Relaxed structures from a DFT study of interstitial H near the interface of Si3N4 on Si(111)

They can include metastable forms and reference structures, such as a clean host or a free molecule. Learned potentials proposed many of the starting structures, and made any amorphous part.

A periodic cell (H51N166Si344, charge -1), relaxed in HSE06:
561
Lattice="11.5491 13.3358 0 -11.5491 13.3358 0 -0.9832 0.6514 26.3475" pbc="T T T"
Si 1.614 3.389 0.494
Si -4.112 6.503 0.456
Si -0.401 6.683 0.466
Si 1.613 16.724 0.495
Si -4.112 19.839 0.451
Si -0.401 20.019 0.463
Si 3.614 6.922 0.562
Si 3.614 20.257 0.564
Si 1.783 23.517 0.648
Si -5.861 10.204 0.716
Si 1.783 10.182 0.655
Si 5.689 10.203 0.711
Si -0.322 13.65 0.727
Si 11.228 13.651 0.726
Si -6.263 16.936 0.701
Si 5.286 16.936 0.705
Si -8.055 13.524 0.77
Si 3.493 13.525 0.774
Si -2.226 10.234 0.928
Si -2.225 23.571 0.923
Si -2.2 3.386 0.997
Si -2.2 16.722 0.995
Si -4.059 13.519 1.146
Si 7.492 13.52 1.146
Si 1.647 5.687 1.186
Si 1.647 19.022 1.185
Si -0.229 8.997 1.26
Si -0.228 22.333 1.256
Si -4.07 8.85 1.392
Si 7.481 8.85 1.387
Si -7.863 9.1 1.45
Si 3.687 9.1 1.451
Si -9.97 12.396 1.488
Si 1.579 12.397 1.494
Si 5.471 12.402 1.546
Si -6.099 19.098 1.522
Si 5.449 19.098 1.526
Si -2.216 5.665 1.594
Si -6.079 12.403 1.551
Si -8.056 15.722 1.567
Si 3.492 15.722 1.571
Si -4.28 15.812 1.606
Si 7.268 15.813 1.609
Si -2.216 19.001 1.59
Si -0.218 2.413 1.716
Si -0.219 15.748 1.717
Si -2.113 12.423 1.797
Si 9.439 12.423 1.794
Si 1.675 5.691 3.667
Si -0.22 9.013 3.715
Si 1.675 19.026 3.668
Si -0.219 22.348 3.712
Si -4.095 8.981 3.793
Si 7.455 8.98 3.788
Si 3.641 9.054 3.812
Si 3.642 22.389 3.812
Si -2.191 5.714 3.932
Si -9.911 12.394 3.858
Si -6.055 12.408 3.892
Si 1.635 12.395 3.865
Si 5.489 12.409 3.887
Si -7.985 15.724 3.911
Si 3.562 15.725 3.915
Si -4.155 15.755 3.944
Si 7.393 15.756 3.945
Si -2.191 19.048 3.929
Si -6.031 19.084 3.885
Si 5.518 19.084 3.889
Si -0.237 2.384 4.025
Si -0.239 15.717 4.026
Si -2.117 12.391 4.078
Si 9.435 12.392 4.074
Si 1.699 7.905 4.536
Si 1.699 21.24 4.534
Si 3.575 4.62 4.63
Si -2.144 7.952 4.622
Si -4.116 11.246 4.607
Si 7.433 11.249 4.592
Si -7.969 11.271 4.611
Si 3.577 11.271 4.615
Si 3.574 17.956 4.635
Si -2.143 21.286 4.618
Si -0.224 4.631 4.656
Si -6.019 7.956 4.678
Si 5.532 7.956 4.674
Si -0.211 11.208 4.686
Si -9.87 14.59 4.738
Si -6.055 14.624 4.712
Si 1.677 14.592 4.747
Si 5.492 14.623 4.71
Si 9.34 14.64 4.748
Si -4.124 17.962 4.713
Si -0.225 17.965 4.654
Si 7.425 17.962 4.716
Si -0.207 24.544 4.681
Si -2.211 14.639 4.75
Si 1.696 7.908 6.93
Si 1.698 21.242 6.929
Si -0.25 4.612 7.022
Si -2.166 7.942 6.985
Si -6.028 7.953 7.031
Si 5.52 7.955 7.025
Si -7.95 11.271 6.954
Si -4.122 11.27 6.985
Si -0.232 11.266 7.024
Si 3.591 11.27 6.96
Si 7.421 11.278 6.964
Si -7.956 17.935 7.016
Si -0.251 17.942 7.02
Si 3.592 17.935 7.023
Si -2.166 21.275 6.983
Si -0.227 24.604 7.02
Si -4.102 4.615 7.059
Si -9.865 14.601 7.08
Si -6.031 14.622 7.062
Si -2.206 14.616 7.098
Si 1.681 14.604 7.092
Si 5.515 14.621 7.06
Si 9.343 14.618 7.095
Si -4.103 17.951 7.056
Si 1.687 10.139 7.725
Si -2.182 10.167 7.737
Si -2.189 23.51 7.707
Si 1.698 23.476 7.716
Si 1.662 3.502 7.839
Si -4.105 6.84 7.795
Si -0.232 6.832 7.764
Si 3.61 6.807 7.797
Si -6.042 10.184 7.802
Si 5.511 10.188 7.789
Si -11.804 13.51 7.838
Si -7.933 13.466 7.797
Si -0.258 13.508 7.845
Si 3.614 13.466 7.802
Si 3.609 20.144 7.802
Si -4.108 20.176 7.791
Si -0.229 20.161 7.758
Si -2.182 3.498 7.866
Si -4.135 13.484 7.87
Si 7.413 13.487 7.864
Si -6.013 16.847 7.863
Si -2.185 16.832 7.866
Si 1.66 16.844 7.852
Si 5.536 16.845 7.863
Si 1.671 10.162 10.048
Si -2.193 23.512 10.029
Si 1.696 23.509 10.039
Si -4.125 6.825 10.144
Si -0.231 6.831 10.109
Si -2.166 10.157 10.066
Si 5.503 10.186 10.147
Si -7.913 13.458 10.13
Si 3.629 13.454 10.135
Si -0.23 20.148 10.106
Si -4.134 20.159 10.14
Si -2.197 3.475 10.243
Si 1.651 3.509 10.21
Si 3.624 6.782 10.162
Si -6.044 10.182 10.165
Si -11.799 13.549 10.209
Si -0.25 13.54 10.217
Si -2.199 16.806 10.244
Si 1.649 16.847 10.23
Si 5.571 16.841 10.25
Si 3.629 20.116 10.171
Si -4.14 13.474 10.265
Si 7.402 13.477 10.259
Si -5.979 16.848 10.251
Si -0.246 22.409 10.71
Si -7.982 9.02 10.837
Si 3.567 9.03 10.805
Si -4.091 9.062 10.841
Si -0.236 9.062 10.827
Si -7.933 15.69 10.83
Si 3.616 15.687 10.835
Si -4.096 22.398 10.828
Si -2.182 5.735 10.872
Si -9.851 12.39 10.872
Si -2.168 12.354 10.892
Si 1.696 12.379 10.88
Si 9.38 12.364 10.877
Si -2.191 19.069 10.869
Si 1.676 5.74 10.98
Si 1.687 19.085 11.011
Si -0.269 2.439 11.119
Si -6.07 12.356 11.113
Si 5.476 12.354 11.112
Si -0.274 15.768 11.121
Si -6.002 19.063 11.116
Si 5.556 19.057 11.107
Si -4.1 15.678 11.163
Si 7.453 15.679 11.161
Si -0.266 22.413 12.998
Si -0.084 8.957 13.131
Si 3.497 9.018 13.1
Si -7.923 15.673 13.127
Si 3.607 15.682 13.133
Si -4.128 22.412 13.144
Si -2.192 5.815 13.191
Si -4.118 9.067 13.158
Si -2.146 12.315 13.213
Si 9.38 12.344 13.199
Si -9.878 12.449 13.209
Si 1.658 12.428 13.215
Si -2.196 19.13 13.189
Si 3.487 22.375 13.152
Si 1.792 5.782 13.342
Si 1.774 19.135 13.4
Si -0.288 2.582 13.558
Si -6.139 12.308 13.551
Si 5.386 12.302 13.551
Si -4.074 15.633 13.639
Si 7.473 15.637 13.639
Si -0.292 15.892 13.559
Si -5.966 19.081 13.568
Si 5.598 19.07 13.553
Si -2.125 8.063 13.87
Si -0.19 11.188 13.894
Si -2.168 21.375 13.863
Si -0.199 24.588 13.882
Si -6.094 8.096 13.996
Si 5.455 8.121 13.99
Si -4.09 11.236 14.008
Si 7.45 11.246 14.002
Si -9.872 14.702 14.019
Si 1.674 14.683 14.027
Si -7.915 17.801 14.07
Si 3.649 17.813 14.085
Si 1.538 21.395 14.072
Si -0.241 5.062 14.194
Si -8.156 11.118 14.166
Si 3.374 11.083 14.157
Si -0.255 18.36 14.201
Si -3.908 4.654 14.329
Si -2.014 14.382 14.29
Si 9.543 14.401 14.287
Si -6.218 14.537 14.336
Si 5.325 14.54 14.335
Si -3.924 17.987 14.333
Si 1.891 7.88 14.385
H 3.02 7.34 15.293
H -3.92 11.048 15.482
H 7.648 11.057 15.471
N -1.937 8.2 15.616
N -6.154 8.715 15.616
N 5.45 8.831 15.576
N 0.146 11.25 15.637
N -1.87 21.551 15.585
N 0.145 24.556 15.622
N -9.578 14.773 15.727
N 1.968 14.78 15.735
N -8.018 17.207 15.682
N 3.539 17.214 15.691
N -0.553 5.889 15.811
N 2.981 10.445 15.809
N -8.548 10.452 15.809
H -4.431 15.462 15.801
H 7.104 15.475 15.798
N -0.55 19.204 15.813
N 1.035 21.765 15.79
N 0.962 8.476 15.87
N -1.715 13.59 15.863
N 9.842 13.579 15.851
H -2.168 22.451 15.947
N -3.461 4.799 16.026
H -2.263 9.09 15.977
N -3.458 18.129 16.027
H 6.29 8.649 16.116
N -6.758 14.568 16.065
N 4.791 14.572 16.067
H -5.382 8.403 16.199
Si -0.467 7.642 16.325
Si 1.301 10.119 16.34
Si -8.199 15.574 16.301
Si 3.351 15.576 16.306
Si -0.425 20.947 16.304
Si 1.328 23.441 16.314
H -10.008 14.109 16.371
H 1.536 14.123 16.387
Si -1.836 5.022 16.624
Si -7.244 9.575 16.623
Si 4.303 9.581 16.606
Si -1.839 18.344 16.633
H -0.298 3.198 16.664
Si -0.591 12.41 16.666
H -0.297 16.522 16.673
Si -0.589 25.73 16.655
N -4.374 15.568 16.811
N 7.17 15.576 16.808
N -1.27 3.405 16.855
N -1.268 16.731 16.862
Si -2.792 13.371 17.202
Si 8.763 13.368 17.195
N -4.51 13.011 17.279
N 7.043 13.014 17.277
Si -4.44 17.265 17.256
Si 7.112 17.271 17.256
Si -7.523 17.723 17.267
Si 4.035 17.724 17.279
Si -5.602 14.487 17.376
Si 5.949 14.489 17.376
H 3.254 7.632 17.47
N -5.916 17.922 17.505
N 5.638 17.938 17.511
H 3.24 20.962 17.509
H -3.368 21.236 17.531
H 2.017 5.5 17.643
H -3.409 7.879 17.564
H -8.033 12.426 17.577
H 3.499 12.424 17.58
N -6.329 10.57 17.683
N 5.211 10.582 17.679
N -1.887 11.919 17.675
N -10.903 13.05 17.725
N 0.638 13.075 17.744
H 2.008 18.768 17.67
N -1.883 25.248 17.664
N 3.689 8.499 17.77
N 3.669 21.841 17.787
N -8.287 16.202 17.884
N 3.265 16.207 17.889
N 2.947 5.518 18.041
N 0.973 10.424 18.044
Si -4.937 11.506 18.046
Si 6.606 11.51 18.042
N 2.945 18.861 18.039
N -0.707 21.495 18.038
N 0.993 23.735 18.017
N -1.991 5.821 18.146
N -0.748 8.174 18.069
N -1.987 19.157 18.146
H -11.244 13.883 18.196
H 0.288 13.901 18.22
Si -1.903 2.723 18.281
Si -1.905 16.053 18.288
Si -2.299 7.444 18.401
N -2.166 14.38 18.441
N 9.391 14.382 18.43
Si -2.276 20.784 18.385
N -3.7 10.365 18.54
N 7.846 10.366 18.529
N -8.331 12.155 18.507
N 3.208 12.161 18.515
N -3.374 3.614 18.641
N -3.372 16.952 18.64
Si -9.997 11.934 18.704
Si 1.54 11.95 18.721
H -1.444 5.404 18.889
H -1.501 18.718 18.919
Si 0.071 9.35 19.046
N -6.415 14.769 19.016
N 5.137 14.769 19.017
Si 0.086 22.676 19.032
Si -2.31 11.224 19.145
Si -2.309 24.555 19.135
H 0.149 3.522 19.152
Si -7.1 11.155 19.177
Si 4.443 11.156 19.171
H 0.147 16.852 19.161
Si -7.112 8.384 19.299
Si 4.438 8.381 19.287
N -0.596 2.899 19.429
N -5.423 8.12 19.386
Si -7.781 15.896 19.445
N -0.598 16.228 19.435
N -5.419 21.453 19.378
N -5.667 12.064 19.489
N 5.88 12.064 19.49
H -4.222 14.424 19.547
H 7.334 14.425 19.543
Si 3.771 15.893 19.451
Si 3.08 5.58 19.742
Si -4.203 9.256 19.687
Si 3.084 18.913 19.747
Si -4.204 22.592 19.675
Si -2.864 14.008 19.946
Si 8.693 14.009 19.937
H -9.907 15.09 19.923
H 1.652 15.062 19.93
N -3.083 7.78 20.008
N -1.212 10.17 20.021
N -3.072 21.119 19.987
N -1.205 23.494 20
N 3.702 7.133 20.143
N 3.706 20.464 20.147
Si -3.756 4.18 20.173
Si -5.968 13.584 20.17
Si 5.581 13.582 20.171
Si -3.757 17.513 20.173
N -4.938 5.419 20.3
N -7.43 9.815 20.265
N 4.119 9.812 20.258
N -2.963 12.334 20.323
N 8.594 12.333 20.311
N -7.481 17.5 20.27
N 4.07 17.498 20.274
N -4.937 18.753 20.293
N 1.181 22.335 20.35
N 1.174 9.005 20.359
N -10.042 11.964 20.439
N 1.528 6.111 20.536
Si -4.72 7.019 20.482
N 1.504 11.976 20.456
N -9.101 15.321 20.495
N 2.452 15.32 20.5
N 1.531 19.442 20.538
Si -4.714 20.353 20.471
Si 2.2 7.694 20.826
H -2.472 7.885 20.823
Si 2.202 21.025 20.828
H -2.464 21.223 20.804
N -2.265 4.523 20.938
N -2.264 17.859 20.935
Si -1.174 3.162 20.999
Si -1.176 16.494 21.005
N -4.346 9.938 21.223
N 7.207 9.936 21.212
N -2.378 15.155 21.158
N 9.177 15.154 21.153
N -4.775 16.576 21.23
N 6.776 16.574 21.23
Si 5.512 17.749 21.225
Si -6.04 17.752 21.22
N -7.178 12.961 21.267
N 4.373 12.966 21.271
Si 1.357 10.49 21.373
Si 1.36 23.821 21.365
Si -8.782 12.513 21.614
Si 2.77 12.513 21.622
N -4.98 13.994 21.568
N 6.577 13.989 21.565
Si -3.81 11.551 21.716
Si 7.74 11.551 21.705
N 0.329 3.919 21.787
Si -1.34 10.11 21.791
N 0.33 17.252 21.788
Si -1.338 23.438 21.778
Si 0.662 5.578 21.901
Si 0.664 18.91 21.903
Si 3.766 9.647 22.023
Si -7.785 9.651 22.03
Si -3.938 15.3 21.971
Si 7.617 15.298 21.968
N -5.01 20.69 22.145
N -5.021 7.357 22.155
Si -9.466 15.3 22.206
Si 2.087 15.297 22.212
N -8.812 10.937 22.333
N 2.742 10.935 22.335
N 2.722 8.263 22.375
N 2.72 21.6 22.376
Si -2.115 5.038 22.526
N -0.841 6.211 22.525
Si -4.948 8.98 22.549
N 0.146 10.442 22.524
Si -2.114 18.373 22.524
N -0.839 19.544 22.524
Si -4.944 22.314 22.539
N 0.146 23.772 22.513
N -2.432 11.173 22.61
Si -6.06 13.143 22.57
Si 5.494 13.143 22.571
N -2.428 24.505 22.594
N -1.941 8.704 22.763
N -9.119 13.68 22.767
N 2.434 13.679 22.776
N -1.939 22.036 22.754
N -6.352 18.322 22.87
N 5.197 18.319 22.875
N -5.02 11.895 23.005
N 6.533 11.892 23
H 2.597 5.484 23.111
N -6.473 9.557 23.062
N 5.08 9.553 23.054
H 2.6 18.819 23.114
N -10.937 15.266 23.19
N 0.613 15.263 23.192
N -3.485 5.512 23.326
N 1.679 5.887 23.285
N -8.209 16.031 23.252
N 3.342 16.031 23.256
N -3.484 18.845 23.323
N 1.682 19.222 23.285
N -1.593 3.618 23.409
Si -5.084 6.111 23.393
N -1.595 16.948 23.404
Si -5.082 19.447 23.387
Si 0.103 3.531 23.489
Si 0.102 16.863 23.489
Si -1.069 7.479 23.654
N -3.735 15.243 23.669
N 7.818 15.244 23.667
Si -1.069 20.814 23.651
Si 1.968 7.546 23.771
Si -2.648 9.926 23.794
Si 1.968 20.881 23.773
Si -2.645 23.261 23.783
N -6.583 13.91 24.014
N 4.973 13.911 24.015
Si -8.247 14.417 24.027
Si 3.307 14.417 24.033
Si -7.146 17.19 24.002
Si 4.405 17.189 24.007
N 0.422 8.21 24.136
N -4.267 9.539 24.082
Si -5.607 10.66 24.068
Si 5.945 10.656 24.061
N 0.422 21.545 24.133
N -4.263 22.873 24.073
Si 0.184 9.945 24.178
Si 0.184 23.28 24.17
Si -2.418 2.672 24.588
Si -5.188 14.863 24.561
Si 6.367 14.866 24.561
Si -2.419 16.006 24.587
N -1.382 10.165 24.914
Si -10.952 15.056 24.898
Si 0.597 15.054 24.9
N -5.942 16.321 24.881
N 5.61 16.321 24.884
N -1.382 23.501 24.904
Si -3.188 5.702 25.007
H 3.893 7.988 24.961
H -9.53 11.193 24.956
H 2.018 11.192 24.964
Si -3.188 19.037 25.004
H 3.892 21.326 24.962
N -1.863 6.874 25.134
N -1.862 20.209 25.131
N 0.638 3.494 25.163
N -4.809 6.45 25.157
N 2.96 7.649 25.168
H -6.604 12.254 25.221
H 4.953 12.25 25.217
N 0.636 16.829 25.163
H -5.258 16.994 25.219
H 6.293 16.995 25.224
N -4.808 19.786 25.152
N 2.96 20.984 25.169
N 1.127 10.828 25.27
H -1.418 11.091 25.319
H -8.163 18.908 25.319
H 3.387 18.907 25.322
N 1.128 24.162 25.262
H -1.419 24.427 25.31
N -1.188 1.476 25.35
N 5.067 11.249 25.376
N -6.486 11.253 25.382
N -9.382 14.332 25.383
N 2.169 14.334 25.386
N -1.189 14.81 25.351
N -7.663 18.031 25.391
N 3.886 18.03 25.395
N -3.003 4.036 25.598
H -3.883 13.321 25.606
H 7.672 13.326 25.607
N -3.001 17.372 25.596
H -3.403 11.271 25.839
H 8.148 11.272 25.834
N -4.475 14.099 25.863
N 7.081 14.104 25.864
